* AgZn2InPo4 in I-42m: r2SCAN+rVV10 density 7.31 g/cm³, cohesive energy 2.57 eV/atom